Task: estimate the ωB97M-V/SMD//B3LYP-D4 result for NH4⁺-assisted Ta–O cleavage by aqueous HF2⁻ in the TaO(OH)2-OTaO(OH)2 model of Ta2O5 (route starting with metal binding of the new group, in 1 M pre-associated etchant with 3 extra explicit solvent waters) (remark: this method missed its lab check; the change with temperature is unreliable; rough, as its top isn't a saddle; the metal has fewer neighbors than in many solids, so may react far more easily than its film; the metal may hold too few waters; ωB97M-V's barriers on metals are below measured ones; forms with a further bridge, which can be much lower, were left out).
Answer: Δ‡G at 80 °C (greatest increase from the reactants or any preceding local minimum) 69.3 kJ/mol and per-bond log10 TST rate (rate in s⁻¹) for 1 M preassociated etchant at T = 80 °C 2.6

Task: estimate the ωB97M-V/SMD//B3LYP-D4 result for In-As bond breaking by acid hydrolysis (H3O⁺, aqueous) in the InCl2(H2O)-AsH2 cluster model of InAs (3 more waters included explicitly, 1 mol dm⁻³ etchant, proceeds by hydrolysis) (remark: this method missed its lab check; the change with temperature is unreliable; the metal has fewer neighbors than in many solids, so may react far more easily than its film; the metal may hold too few waters; ωB97M-V's barriers on metals are below measured ones).
Answer: Δ‡G at 80 °C (greatest increase from the reactants or any preceding local minimum) 89.0 kJ/mol, log₁₀(k_TST/s⁻¹) per bond (80 °C, [etchant] = 1 M) -0.3, Δ‡G at 160 °C (greatest increase from the reactants or any preceding local minimum) 105.6 kJ/mol and log₁₀(k_TST/s⁻¹) per bond (160 °C, [etchant] = 1 M) 0.2

Q: What does ωB97M-V/SMD//B3LYP-D4 give for the aqueous cleavage of the Si-F bond of Si(OSiH3)(OH)2-F (a cluster model of fluorinated SiO2) by water (in neat water with 3 additional explicit waters, associative route) (remark: this method missed its lab check; the change with temperature is unreliable)?
A: The Δ‡G at 80 °C (greatest increase from the reactants or any preceding local minimum) is 83.1 kJ/mol, the decadic logarithm of the Eyring–Polanyi rate per bond in s⁻¹ at 80 °C in neat water is 0.6, the Δ‡G at 160 °C (greatest increase from the reactants or any preceding local minimum) is 98.0 kJ/mol and the decadic logarithm of the Eyring–Polanyi rate per bond in s⁻¹ at 160 °C in neat water is 1.1.

Q: What does ωB97M-V/SMD//B3LYP-D4 give for the aqueous cleavage of the Ga-Sb bond of GaCl2(H2O)-SbH2 (a cluster model of GaSb) by HF (3 further explicit waters, etchant at 1 mol/L, a path on which the metal first binds the new group) (remark: this method missed its lab check; the change with temperature is unreliable; the metal has fewer neighbors than in many solids, so may react far more easily than its film; the metal may hold too few waters; ωB97M-V's barriers on metals are below measured ones)?
A: The Δ‡G at 80 °C (greatest increase from the reactants or any preceding local minimum) is 88.5 kJ/mol and the log₁₀(k_TST/s⁻¹) per bond (80 °C, [etchant] = 1 M) is -0.2.